compound & space group & theory & result & lab value \\
\hline
Cs4NpO5 & I4 & r2SCAN+rVV10 shifted to the HSE06 gap & RI at 589 nm (polarization ⊥ c) 1.89; nc(589 nm) 1.80 & - \\
SrRu2O6 & P-31m & r2SCAN shifted to the HSE06 gap & RI at 589 nm (polarization ⊥ c) 3.12; nc(589 nm) 2.41 & - \\
Pb4As2S6ICl & No. 31 & r2SCAN shifted to the HSE06 gap+SOC & index of refraction for a-polarized light (589 nm) 3.14; refractive index nb at 589 nm 3.42; nc(589 nm) 3.37 & - \\
MoMgTeO6 & No. 18 & r2SCAN+rVV10 shifted to the HSE06 gap & index of refraction for a-polarized light (589 nm) 2.21; refractive index nb at 589 nm 2.30; nc(589 nm) 2.05 & - \\
MnOF & No. 92 & r2SCAN+U shifted to the HSE06 gap & RI at 589 nm (polarization ⊥ c) 2.40; nc(589 nm) 2.45 & - \\
Ta2K3AsS11 & No. 9 & r2SCAN shifted to the HSE06 gap & refractive index nb at 589 nm 2.40; refractive index at 589 nm at 46° to the c axis 2.46; refractive index for 589 nm light polarised at an angle of 36° to the a-axis 2.69 & - \\
TlCdSbCl6 & P312 & r2SCAN+rVV10 shifted to the HSE06 gap & RI at 589 nm (polarization ⊥ c) 2.08; nc(589 nm) 2.07 & - \\
Al2GeSe4 & No. 66 & r2SCAN shifted to the HSE06 gap & index of refraction for a-polarized light (589 nm) 3.22; refractive index nb at 589 nm 3.67; nc(589 nm) 3.57 & - \\
HSO3F & No. 19 & r2SCAN+rVV10 shifted to the HSE06 gap & index of refraction for a-polarized light (589 nm) 1.46; refractive index nb at 589 nm 1.54; nc(589 nm) 1.55 & - \\
HgPbTl2Cl4 & No. 12 & r2SCAN+rVV10 shifted to the HSE06 gap & refractive index at 589 nm at 24° to the c axis 2.28; refractive index for 589 nm light polarised at an angle of 44° to the a-axis 2.50; refractive index nb at 589 nm 2.51 & - \\
InCaNaBr6 & No. 163 & r2SCAN+rVV10 shifted to the HSE06 gap & RI at 589 nm (polarization ⊥ c) 1.90; nc(589 nm) 1.89 & - \\
TcCoAcO6 & No. 149 & r2SCAN+U shifted to the HSE06 gap & RI at 589 nm (polarization ⊥ c) 2.71; nc(589 nm) 2.49 & - \\
thortveitite-type Mg2As2O7 & - & r2SCAN shifted to the HSE06 gap & principal refractive index at 589 nm (axis close to the bc-plane normal) 1.71; refractive index nb at 589 nm 1.72; refractive index at 589 nm at 8° to the c axis 1.73 & - \\
Ni2PbGeO6 & No. 146 & r2SCAN+U shifted to the HSE06 gap & RI at 589 nm (polarization ⊥ c) 2.52; nc(589 nm) 2.49 & - \\
Ca3Si4 & P63/m & r2SCAN shifted to the HSE06 gap & RI at 589 nm (polarization ⊥ c) 4.20; nc(589 nm) 4.33 & - \\
Cs2Na3TlO4 & P21/c & r2SCAN shifted to the HSE06 gap & refractive index for 589 nm light polarised at an angle of 26° to the a-axis 1.94; refractive index nb at 589 nm 1.94; refractive index at 589 nm at 47° to the c axis 1.97 & - \\
Er5C2Br9 & No. 14 & r2SCAN+rVV10 shifted to the HSE06 gap & refractive index at 589 nm at 51° to the c axis 2.17; refractive index nb at 589 nm 2.26; refractive index for 589 nm light polarised at an angle of 20° to the a-axis 2.30 & - \\
TiCrPdO6 & No. 102 & r2SCAN shifted to the HSE06 gap & RI at 589 nm (polarization ⊥ c) 3.25; nc(589 nm) 3.67 & - \\
NiCr2S4 & C2/m & r2SCAN shifted to the HSE06 gap & refractive index nb at 589 nm 3.48; refractive index at 589 nm at 56° to the c axis 3.97; refractive index for 589 nm light polarised at an angle of 29° to the a-axis 4.18 & - \\
B-Nb2O5 & No. 15 & r2SCAN shifted to the HSE06 gap & refractive index for 589 nm light polarised at an angle of 52° to the a-axis 2.28; refractive index nb at 589 nm 2.38; refractive index at 589 nm at 37° to the c axis 2.49 & refractive index = 2.64 (B, at 632.8 nm) \\
IrK2Br2F4 & No. 12 & r2SCAN shifted to the HSE06 gap & refractive index nb at 589 nm 1.62; refractive index at 589 nm at 17° to the c axis 1.62; refractive index for 589 nm light polarised at an angle of 52° to the a-axis 1.93 & - \\
YScSi2O7 & C2 & r2SCAN shifted to the HSE06 gap & refractive index at 589 nm at 4° to the c axis 1.72; refractive index nb at 589 nm 1.77; principal refractive index at 589 nm (axis close to the bc-plane normal) 1.78 & - \\
CdK2GeSe4 & No. 121 & r2SCAN+rVV10 shifted to the HSE06 gap & RI at 589 nm (polarization ⊥ c) 2.38; nc(589 nm) 2.62 & - \\
Cs2Tl3AgF12 & R-3m & r2SCAN shifted to the HSE06 gap & RI at 589 nm (polarization ⊥ c) 1.57; nc(589 nm) 1.63 & - \\